Calculated properties

## CH2 on Si0.5Ge0.5(100)-(2×1):H, one H on every dimer atom, coverage 0.82 per nm², reacted: CH3 (with H from the surface, on Si)
RPBE-D3//r2SCAN+rVV10 results
remark: not checked against measurements; one random arrangement of the alloy; other products may be lower
reactive adsorption energy relative to the gas-phase molecule (negative = exothermic): -4.78 eV

## amorphous oxide with a metal composition of In:Ga:Zn = 2:3:1, O vacancy (charge +1; the missing O was bonded to 1 In, 1 Ga and 2 Zn; nearest metals Zn at 1.9 Å, Zn at 1.9 Å, Ga at 2.0 Å, In at 2.4 Å and In at 3.3 Å)
r²SCAN results
remark: not checked against measurements; a learned potential made the glass; the structure isn't a minimum in HSE06; this form is never the stable one in HSE06
square root of the second central moment of the full EPR spectrum due to In, Ga and H hyperfine interactions: 11.5 mT
residual In, Ga and H hyperfine-induced ESR width without the dominant nucleus (SD of the full spectrum about its centre): 9.5 mT
spin participation number divided by the number of atoms in the cell (N ≈ 170): 0.052

## bare Ru(0001), O atom (in C4H10AlO; bonded to C and Al, and to Ru of the surface) of reacted AlMe2(OiPr) (split into C4H10AlO (on Ru) and CH3 (on Ru)), coverage 0.99 per nm²
RPBE ΔSCF on r2SCAN+rVV10 geometries results
remark: its lab check passed, but had no case like this; other products may be lower
O 1s core-level binding energy relative to EF (calibrated against one experimental peak): 531.12 eV

## clean p(2×2)-reconstructed Si(100) surface with asymmetric dimers, PCl3 adsorbed, 1.18 nm² supercell
r2SCAN+rVV10 results
change in the cell's dipole moment on adsorption (positive if its positive end points outward): 0.36 e Å
ZPE correction to E_ads: 0.03 eV
harmonic entropy change of adsorption, ΔS_ads(250 °C, 1 bar): -168 J/(mol K)

## melt-quenched amorphous InGaZnO4 (quench rate 270 K/ps), O atom (bonded to 1 In and 2 Ga; 3.51 Å from the defect) at an O vacancy holding one H (charge -1; as H on metal; the missing O was bonded to 1 In, 1 Ga and 1 Zn; nearest metals Zn at 1.5 Å, Ga at 2.0 Å, In at 2.8 Å, In at 3.2 Å and Ga at 3.3 Å)
LAK on r2SCAN geometries results
remark: such values missed their lab check; a learned potential made the glass; it may ionize in a larger cell; metals trap two of the electrons, and in HSE06 such forms are almost never as stable as charge +1
¹⁷O QCC (C_Q): 4.84 MHz

## a free neutral V atom, lowest spin-unrestricted state found
scalar-relativistic CCSD(T) results
net number of unpaired spins: 3

## the reaction CH2NCH* → CH2NC* + H* on Cu(111)
harmonic transition-state theory on r2SCAN+rVV10//rev-vdW-DF2 results
remark: the same calculation in rev-vdW-DF2 missed its lab check on barriers
log10(k1/s⁻¹), forward step, T = 200 °C: 6.7
log10(k1/s⁻¹), forward step, T = 300 °C: 8.1
log10(k1/s⁻¹), forward step, T = 400 °C: 9.0
common logarithm of the rate constant of the back reaction in s⁻¹ per site, at 300 °C and unit coverages: 5.9

## triclinic ZrHfO4 in P-1, #2, substitutional yttrium impurity at the zirconium site, alloy with an ordered atomic arrangement
HSE results
remark: not checked against measurements
most positive thermodynamically stable charge state: 1 e
lower end of the stable charge-state range: -1 e

## Cu substituting for Al at the metastable form of the coincidence interface of Al-terminated θ-CuAl2(001) with N-terminated WC-type TaN(0001), 1.08 nm² per antisite atom, 3:15 surface unit cells, rotation angle 15°, misfit strains of 0.1% and -3.7% taken up by TaN
GGA-PBEsol results
remark: not checked against measurements; an idealized interface, with no sites tried inside the TaN; the clean interface may be only metastable; a lower structure may exist
segregation energy at the most stable site, relative to a substitutional site in bulk CuAl2 (negative = favorable segregation): -0.82 eV

## O-Ru(CO)3(tmm·H)* on amorphous SiO2 (4.1 OH nm⁻²) formed by chemisorption of Ru(tmm)(CO)3 at a surface O-H site, reaction Ru(CO)3(tmm·H)* + H2 → Ru(CO)2(tmm·H)(H2)* + CO, 1.45 nm² supercell
r2SCAN+rVV10 results
remark: one patch of a glass that a learned potential made; the slab has a lower form
atoms-in-molecules (AIM) charge of the reacting Ru atom at the transition state: 1.01 e
atoms-in-molecules (AIM) charge of the reacting C atom at the transition state: 1.20 e

## bare Mo(110), C atom (in C2H6N; bonded to 3 H and N; one of 2 alike) of the adsorbed product of the step SiMe3* → SiMe2* + Me* (earlier: SiMe3(NMe2) dissociates at its bond to NMe2), coverage 0.89 per nm²
RPBE ΔSCF on r2SCAN+rVV10 geometries results
remark: not checked against measurements; the product may have lower forms
C 1s core-level shift vs. C bound to 3 H and N in gas-phase DMATMS after adding the work function of the adsorbate-free surface: -1.27 eV

## pyridine adsorbed on bare hexagonal La2O3(0001), associative (non-dissociative) adsorption at 0.83 nm⁻²
r2SCAN+rVV10 results
Bader charge on the adsorbate (net, positive for electron loss): 0.01 e
vacuum level shift ΔE_vac due to adsorption: -0.46 eV

## hydroxylated monoclinic ZrO2(-111), with 4.5 bridging OH per nm², reaction Ru(PhEt)(Et-chd) → Ru(PhEt)* + Et-chd (Ru(PhEt)(Et-chd) = (1-ethyl-1,4-cyclohexadiene)(ethylbenzene)ruthenium), 1.33 nm² cell, gas at 10 Pa
transition-state theory on optB88-vdW//r2SCAN+rVV10 results
remark: not checked against measurements; a structure isn't fully relaxed; with estimated vibrations
EA (Arrhenius) for volatile product desorption at 250 °C: 0.66 eV
base-10 logarithm of the product desorption rate constant in s⁻¹ at 250 °C: 8.4

## amorphous oxide with a metal composition of In:Ga:Zn = 1:1:2, Zn atom (bonded to 4 O; 2.56 Å from the defect) at an O vacancy holding two H (charge +2; as one H on metal and a hydroxyl; the missing O was bonded to 1 In, 1 Ga and 2 Zn; nearest metals In at 2.0 Å, Zn at 2.2 Å, Zn at 2.4 Å, Ga at 2.6 Å and Zn at 3.5 Å)
LAK on r2SCAN geometries results
remark: such values missed their lab check; a learned potential made the glass; includes a lasting rearrangement of the glass
⁶⁷Zn quadrupolar coupling constant C_Q: -19.7 MHz

## amorphous In-Ga-O with In:Ga = 1:1, In atom (bonded to 4 O at 2.00 to 2.14 Å), defect-free, melt-quenched sample 4
r²SCAN results
remark: such values missed their lab check, which had only other elements; a learned potential made the glass; the sign means little, as η is near 1
¹¹⁵In NMR quadrupolar coupling parameter C_Q: 321 MHz
EFG asymmetry parameter η: 0.98

## Si_S in free-standing monolayer 2H-WS2
HSE results
remark: such sites, shapes and spins missed their lab check
total spin magnetisation (q = +1): 3 μ_B
d_min(Si–W) in charge state +1: 2.52 Å
Bader charge of the Si atom in charge state +1: 0.20 e
d_min(Si–W) in charge state 0: 2.37 Å
Bader charge of the Si atom in charge state 0: 0.41 e
total spin magnetisation (q = -1): 1 μ_B